{"formula": "triclinic C₆H₅ClN₂", "sg": "P1̄, no. 2", "case": "at 6 GPa", "xc": "TASK", "computed band gap [eV]": 2.65}
{"formula": "rhombohedral AlSCl", "sg": "R3m, no. 160", "case": "[112̄0] axis strained by +1.6%, remaining dimensions unchanged", "xc": "rev-vdW-DF2", "computed band gap [eV]": 3.47}
{"formula": "Au6CdAs", "sg": "Pmm2", "xc": "PET-OMat-S (machine-learned potential)", "lowest optical phonon frequency at Γ (imaginary shown as negative) [1/cm]": -51.31}
{"formula": "monoclinic InNbP₂O₈", "sg": "C2/m, no. 12", "xc": "PBEsol", "atomic volume [A^3/atom]": 15.6}
{"formula": "orthorhombic KUCuS₃", "sg": "Cmcm, no. 63", "xc": "LDA", "DOS near EF (about ±0.4 eV) [states/eV per atom]": 1.028, "degree of spin polarisation around EF [%]": 93.93, "maximum atom-resolved spin moment [μB]": 1.723}
{"formula": "tetragonal NaBrF", "sg": "I4/mmm, no. 139", "xc": "HSE06", "average electron effective mass [m_e]": 0.80}
{"formula": "orthorhombic MoIr", "sg": "Pnma, no. 62", "case": "under uniaxial strain of -1% in the [001] direction", "xc": "r2SCAN", "distance from iridium to the furthest atom in its first coordination sphere [angstrom]": 2.811, "strain averaged over the two transverse directions [%]": 0.278}
{"formula": "hexagonal Na₄SrCS", "sg": "P6̄m2, no. 187", "xc": "HSEsol", "computed band gap [eV]": 0.00}